First-principles data

r²SCAN+rVV10 gives a TiAl (001)/Ag3Sn (100) stack an ideal work of separation of 3.36 J/m², a minimum atom–atom distance between film and substrate of 2.69 angstrom and a V_CPD of -0.01 eV. r²SCAN+rVV10 gives a Mo (100)/B (01-12) stack (remark: this method failed a lab check: work of separation) an ideal work of separation of 4.87 J/m². r²SCAN with HSE06 band edges predicts that a ZrNi2Ga/BP (001) Schottky contact (remark: this method failed its lab check) has an electron Schottky barrier of 1.14 eV and a hole Schottky barrier of 0.80 eV. r²SCAN+rVV10 with HSE06 band edges predicts that a Cd (10-11)/Cu2ZnGeTe4 (100) Schottky contact (remark: this method failed a lab check: a barrier's change between two metals on one substrate) has an electron Schottky barrier of 0.05 eV and a hole Schottky barrier of 0.34 eV. r²SCAN+rVV10 predicts that rutile-type ZnF2 (100) covered by Sb (0001) has an interface spacing of 2.64 angstrom. r²SCAN with HSE06 band edges gives Ir2Si on SiGe(001) an electron Schottky barrier of 0.77 eV and a hole Schottky barrier of 0.26 eV. r2SCAN predicts that crystalline AlHf on an amorphous HfSiO4 substrate, with 4.5 interfacial O atoms per nm² (remark: a learned potential made the glass; this method failed its lab check) has a Φm,eff of 3.786 eV. r2SCAN predicts that a VGe2/InAlAs2 (110) Schottky contact has an interfacial energy of 1.23 J/m². HSE06 predicts that Ti_Ni at the NiGe(010)/Ge(001) interface (1.55·10¹⁴ at./cm²) (remark: an idealized interface; the same calculation in r2SCAN failed its lab check) has an E_seg (relative to bulk NiGe) of -0.97 eV. r²SCAN+rVV10 with HSE06 band edges predicts that Hf-terminated orthorhombic perovskite-type SrHfO3 (101) covered by W (110) has an electron Schottky barrier of 1.99 eV. r²SCAN+rVV10 gives a SrF2 (111)/Fe (111) stack (remark: an idealized interface; this method failed its lab check) a high-frequency (clamped-ion) inverse interface capacitance of -0.9 m²/F and an EOT adder in the frozen-ion approximation of -0.3 angstrom. HSE06 predicts that Sb substituting for As or P at the In0.5Ga0.5As/InP(001) interface (1.43·10¹⁴ at./cm²) has an E_seg (relative to bulk InP) of -0.06 eV, an E_seg (relative to bulk In0.5Ga0.5As) of 0.04 eV, a partitioning energy (bulk In0.5Ga0.5As minus bulk InP) of -0.10 eV and a change in the band offsets of In0.5Ga0.5As relative to InP of 0.01 eV. r²SCAN+rVV10 with HSE06 band edges predicts that BaCO3 (001) on a ZnO (10-10) substrate has a band offset VBM(BaCO3) − VBM(ZnO) of -1.70 eV and a band offset CBM(BaCO3) − CBM(ZnO) of 2.04 eV. r2SCAN gives NbCrN on β-Ga2O3(010) an interfacial energy of 0.33 J/m². r2SCAN predicts that largely disordered AlCd on amorphous Al2O3 with 2 O/nm² between them (remark: a learned potential made the glass; this method failed its lab check) has a Φm,eff of 3.793 eV. r²SCAN+rVV10 gives Pnnm NiSb2(010) on 4H SiC(11-20) a minimum atom–atom distance between film and substrate of 2.03 angstrom and an interface dipole potential of -0.58 eV. r2SCAN predicts that amorphous P0.8Si0.2O2.06N0.23 on top of GaN (remark: a learned potential made the glass) has an insulator density of 1.991 g/cm^3 and an ε∞ of the gate dielectric of 2.100. r²SCAN with hybrid band edges predicts that amorphous Y0.7B0.3O1.5 on top of GaN (remark: a learned potential made the glass; this method failed a lab check: barrier for electrons) has a conduction band offset (CBO, Y0.7B0.3O1.5 minus GaN) of 2.172 eV. r²SCAN+rVV10 gives a LaS (100)/Sr2SnS4 (100) stack a minimum atom–atom distance between film and substrate of 2.78 angstrom and an interface dipole potential of -0.35 eV. r2SCAN predicts that Ga in place of Si at the interface of SiO2 on Si(111), abrupt model (0.49×10¹⁴ per cm²) (remark: a nearly equal site gives another shift; an idealized interface; this method failed its lab check) has an energy of segregation from the silicon interior to the interface of -0.23 eV. r²SCAN+rVV10 gives Ru(0001) on SnO2(100) (rutile structure) (remark: the interface didn't stay intact; this method failed a lab check: a work of adhesion's change between two substrates) an ideal work of separation of 2.13 J/m², a work of adhesion Wad (at most 2γ_metal) of 2.13 J/m² and a Young–Dupré contact angle of 110 deg. r2SCAN predicts that crystalline HfTiN2 on an amorphous HfSiO4 substrate, with 4.5 interfacial O atoms per nm² (remark: a learned potential made the glass) has a metal work function after separation from the dielectric of 5.338 eV. r²SCAN+rVV10 predicts that an Y2C3 (100)/LiPd (10-10) stack has a minimum atom–atom distance between film and substrate of 2.15 angstrom. r²SCAN with hybrid band edges gives amorphous Hf0.7Si0.3O2 on top of GaN (remark: a learned potential made the glass; this method failed a lab check: barrier for electrons) a conduction band offset (CBO, Hf0.7Si0.3O2 minus GaN) of 2.586 eV. r2SCAN gives crystalline Nb on an amorphous Al2O3 substrate, with 7 interfacial O atoms per nm² (remark: a learned potential made the glass; this method failed its lab check) a Φm,eff of 4.355 eV. r²SCAN+rVV10 with HSE06 band edges predicts that Sc2O3 (100) on a CaO (100) substrate has a band offset VBM(Sc2O3) − VBM(CaO) of -0.62 eV and a band offset CBM(Sc2O3) − CBM(CaO) of -0.25 eV. In the lab, Ag on SiO2 (amorphous) shows a Schottky barrier for electrons of 4.15 eV (film, zero oxide field, internal photoemission). r²SCAN+rVV10 with HSE06 band edges predicts that Fm-3m Ag(111) on I-42d SiO2(101) (remark: this method failed a lab check: a barrier's change between two metals on one substrate) has an electron Schottky barrier of 3.44 eV and a hole Schottky barrier of 4.39 eV. HSE06 gives Zr in place of Ti at the interface of Ti5Si3(10-11) on Si(001) (1.69×10¹⁴ per cm²) (remark: an idealized interface; the same calculation in r2SCAN failed its lab check) an electron Schottky barrier height of 0.12 eV and a φB,p of 1.03 eV. r²SCAN with HSE06 band edges predicts that a WSi2/Si (001) Schottky contact, with segregated Zn (remark: this method failed its lab check) has an electron Schottky barrier of 0.61 eV and a hole Schottky barrier of 0.50 eV. r²SCAN+rVV10 gives an YAg (111)/Bi (0001) stack an ideal work of separation of 1.89 J/m², a minimum atom–atom distance between film and substrate of 3.07 angstrom and a V_CPD of -1.39 eV. r²SCAN+rVV10 predicts that W(110) on Sr-ended SrSnO3(010) (orthorhombic perovskite structure) (remark: this method failed its lab check) has an ideal work of separation of 1.15 J/m², a work of adhesion Wad (at most 2γ_metal) of 1.15 J/m² and a Young–Dupré contact angle of 135 deg. a dielectric-dependent hybrid + SOC gives the BaSnO3/LaSc0.5Lu0.5O3 interface (substrate: LaSc0.5Lu0.5O3(001)) (remark: this method failed a lab check: barrier for electrons) a band offset CBM(LaSc0.5Lu0.5O3) − CBM(BaSnO3) of 3.945 eV.